First-principles data

[r2SCAN+rVV10] TeO₂ (Fdd2), ε_biax = +3% in the (001) plane, all other strains zero: total energy per atom referenced to zero strain = 10.93 meV/atom, avg. in-plane stress (+ = tension) = 3.908 GPa